When cubic CaF2 (space group Fm-3m, #225) (at the r2SCAN geometry) is calculated with RPA, the cohesive energy is 5.20 eV per atom. When it is measured, the cohesive energy is 1548 kJ/mol (298 K, enthalpy of atomization at 25 C).